Computed values

* (001) stannic oxide surface (Fd-3m, #227), 11.2 Å thick film: DFT (LDA) electron affinity 5.6 eV; vs observed: SnO2 (P42/mnm): electron affinity = 4.8 eV
* ZrSnSSe3 (Pm), sheet, 2 layers: DFT (LDA) (remark: doubtful) electron affinity 5.6 eV
* (10-10) Al2 Ga3 In1 N6 surface (P31m, #157), 9.6 Å thick film: N12-SX electron affinity 3.2 eV
* (11-20) Cd3 S2 Se3 Zn2 surface (R3m, #160), 4.1 Å thick film: HSEsol electron affinity 3.5 eV
* (001) Cu1 Ga1 O1 S1 surface (P21/c, #14), 14.7 Å thick film: HLE16 electron affinity 4.8 eV
* (11-20) Cl6 Cs1 I1 surface (R-3m, #166), 20.0 Å thick film: mBEEF electron affinity 5.1 eV
* Sr4CaS5 (I4/mmm), (100) surface, 8.4 Å film: DFT-r2SCAN electron affinity 1.6 eV
* (11-20) Al1 Ba1 F6 Li1 surface (P312, #149), 10.3 Å thick film: DFT-HSE06 electron affinity 1.4 eV